First-principles data

monolayer Ga2S3 in the α-In2Se3 structure, at +4% biaxial strain, in a form with sixfold metals and the middle anion centred (AbCaB), on the polar form's lattice
functional: DFT (r2SCAN)
remark: not checked against measurements
total energy minus that of the polar structure: 683.48 meV per 5-atom cell